DFT results

| Compound | Symmetry | Case | Method | Remark | Substitution energy E<sub>sub</sub> [eV] |
|---|---|---|---|---|---|
| ordered Sn<sub>0.75</sub>Ge<sub>0.25</sub>S<sub>0.25</sub>Se<sub>1.75</sub> | Cm, No. 8 | Sb-for-Se substitution (Sb<sub>Se</sub>) (site 6 of 7), 1 in 21 | r2SCAN+D3(BJ) | - | 1.9 |
| A15 Ta3Au | Pm-3n | Cu substituting for Ta, 1 in 24 | r2SCAN | - | 0.5 |
| PtTe | R-3m | Na substituting for Pt, 1 in 14 | rVV10 | - | 1.1 |
| CsBiN | C2/m, No. 12 | C-for-N substitution (C<sub>N</sub>), 1 in 8 | r2SCAN | - | -0.6 |
| Pt<sub>7</sub>Cu<sub>2</sub> | P-31m, No. 162 | Li-for-Cu substitution (Li<sub>Cu</sub>), 1 in 6 | MACE-MPA-0 (machine-learned potential) | - | -1.0 |
| K<sub>2</sub>MgH<sub>4</sub>Cr<sub>2</sub>O<sub>10</sub> | P-1, No. 2 | vanadium-for-Cr substitution, 1 in 6 | r2SCAN+rVV10 | doubtful: it includes the strain energy of another functional's geometry | 0.1 |
| CdZn5S2Se4 | P1 | Fe substituting for Zn (site 5 of 5), 1 in 10 | PBEsol | - | 1.6 |
| Sr<sub>2</sub>TaN<sub>3</sub> | C2/c, No. 15 | Se-for-N substitution (Se<sub>N</sub>) (site 1 of 4), 1 in 12 | r2SCAN | - | 1.7 |
| Fe<sub>4</sub>Pt | I4/m, No. 87 | Co-for-Pt substitution (Co<sub>Pt</sub>), 1 in 5 | r2SCAN+rVV10 | doubtful: it includes the strain energy of another functional's geometry | 0.3 |
| TaNbN2 | P321 | F substituting for N (next to 2 Nb and 3 Ta), 1 in 18 | r2SCAN | - | 1.9 |
| ordered Hf<sub>0.5</sub>Ti<sub>0.5</sub>Ge<sub>2</sub> | C2/m, No. 12 | Ta-for-Ti substitution (Ta<sub>Ti</sub>), 1 in 6 | vdW-DF3-opt1 | doubtful: it includes the strain energy of another functional's geometry | 0.3 |
| cubic SnO<sub>2</sub> | Pa-3, No. 205 | Pd-for-Sn substitution (Pd<sub>Sn</sub>), 1 in 8 | LDA | doubtful: it includes the strain energy of another functional's geometry | 4.2 |
| palmierite-type Ba3Nb2O8 | R-3m | Hf substituting for Ba (4-fold site), 1 in 6 | vdW-DF | doubtful: it includes the strain energy of another functional's geometry | 5.0 |
| GaAl<sub>2</sub>P<sub>2</sub>Sb | I-4m2, No. 119 | Hg-for-Ga substitution (Hg<sub>Ga</sub>), 1 in 5 | LDA | doubtful: it includes the strain energy of another functional's geometry | 1.2 |
| rock-salt SnSe | Fm-3m | As substituting for Se, 1 in 16 | r2SCAN+rVV10 | doubtful | 0.8 |
| ordered Mg<sub>0.25</sub>Cd<sub>0.5</sub>Zn<sub>0.25</sub>Te | C2, No. 5 | I-for-Te substitution (I<sub>Te</sub>) (site 1 of 5), 1 in 16 | r2SCAN+SOC | doubtful: it includes the strain energy of another functional's geometry | 1.3 |
| SiC2N4 | Pn-3m | Pt substituting for Si, 1 in 8 | SevenNet-0 (machine-learned potential) | - | 6.5 |
| Cu2B2SSe3 | C2 | P substituting for S, 1 in 4 | mBEEF | doubtful: it includes the strain energy of another functional's geometry | 0.8 |
| Ti<sub>6</sub>CuAl<sub>5</sub> | Cmmm, No. 65 | Hf-for-Ti substitution (Hf<sub>Ti</sub>) (next to 6 Al, 2 Cu and 4 Ti), 1 in 18 | PET-OMAD-S (machine-learned potential) | - | 0.2 |
| Bi3Te2S | P-3m1 | Li substituting for Bi (next to 6 Te), 1 in 18 | HSE06 | doubtful: it includes the strain energy of another functional's geometry | -0.7 |
| Bi<sub>4</sub>Si<sub>3</sub>O<sub>12</sub> | I-43d, No. 220 | vanadium-for-Si substitution, 1 in 6 | HSE06 | - | 1.2 |
| LiAuP<sub>2</sub> | C2/m, No. 12 | Cd-for-Au substitution (Cd<sub>Au</sub>), 1 in 12 | PBEsol | doubtful | 0.5 |
| BeTe | P4<sub>2</sub>/mnm, No. 136 | S-for-Te substitution (S<sub>Te</sub>), 1 in 16 | SCAN | doubtful: it includes the strain energy of another functional's geometry | -1.1 |
| rhombohedral Al₆C₃N₂ | R3̄m | Bi substitutional on Al (next to 3 C), 1 of 18 replaced | HSE06 | doubtful: it includes the strain energy of another functional's geometry | 7.3 |